Calculated properties

Sc2Cu2Sn (P4/mbm), (100) surface, 7.1 Å film by PET-MAD-S 1.6 (machine-learned potential) -> specific surface energy 1.55 J/m2
Cd$_8$S$_3$Se$_3$Te$_2$ (Pm), neutral S vacancy (site 1 of 2), 32-atom cell by HSE06 -> mean outward displacement of first-shell atoms from the defect site -0.208 Å, maximum atomic displacement in the host lattice 0.576 Å
c-BN, P atom occupying a N lattice site, 1 in 27 by r²SCAN -> length of lattice vector a 3.654 Å, ⟨d⟩ from the doped site to its 4 NNs 1.769 Å, lattice volume change on a per-atom basis 3.475 %
PtCu$_2$Al (I-4m2), neutral Pt vacancy, 32-atom cell by PBEsol -> electronic DOS in a window of about ±0.4 eV centered on the Fermi energy 0.348 states/eV per atom
A-site-ordered spinel CuInCr$_4$S$_8$, Sn atom occupying a Cr lattice site, 1 in 8 by mBEEF -> electronic DOS in a window of about ±0.4 eV centered on the Fermi energy 0.096 states/eV per atom, spin polarisation in the vicinity of the Fermi level -19.83 %, total spin moment per cell 20 Bohr magnetons, maximum local spin moment 3.049 Bohr magnetons
AgAlS$_2$ (Pna2$_1$) by HSE06 -> calculated VBM–CBM gap 3.31 eV [experimental value: AgAlS2 (chalcopyrite, I-42d): band gap 3.13 eV]
Nb$_8$Al (Fmmm) by LDA (VWN) -> electronic DOS in a window of about ±0.4 eV centered on the Fermi energy 1.072 states/eV per atom
W$_2$MoS$_4$Te$_2$, neutral S vacancy (site 4 of 4) in a sheet, 27-atom cell by PBEsol (remark: doubtful) -> EA 3.79 eV